According to DFT (r2SCAN), HoBCO (Cu<sub>3</sub>HoBa<sub>2</sub>O<sub>7</sub>) has a mean Ba Bader volume of 21.7 Å^3, a mean Ho Bader volume of 12.4 Å^3, a mean Cu Bader volume of 10.3 Å^3 and a mean O Bader volume of 12.0 Å^3.
At the r2SCAN+rVV10 level, C<sub>18</sub>H<sub>24</sub>N<sub>10</sub>O<sub>12</sub>Zn (space group P-1) shows an O–H nearest-neighbor distance of 0.99 angstrom, a N–H nearest-neighbor distance of 1.02 angstrom, a C–H nearest-neighbor distance of 1.08 angstrom, a C–O nearest-neighbor distance of 1.25 angstrom, a closest N–N contact distance of 1.31 angstrom and a C–N nearest-neighbor distance of 1.32 angstrom.
Experiment gives MnSnB2O6 (R-3) a refractive index of 1.854 (tusionite, dolomite type, at 589 nm, in the basal plane) and a refractive index of 1.757 (tusionite, dolomite type, at 589 nm, along c). According to r2SCAN+U shifted to the HSE06 gap, tusionite (MnSnB<sub>2</sub>O<sub>6</sub>) has a n(E ⊥ c) at 589 nm of 1.85 and a refractive index n in the crystallographic c direction at λ = 589 nm of 1.76.
According to DFT (r2SCAN), La2Zn2Ge (space group C2/m) has a product of resistivity and electron mean free path along the least favourable axis of 51.2 ×10⁻¹⁶ Ω m² and a charge-current spin polarization P<sub>j</sub> of 13 %.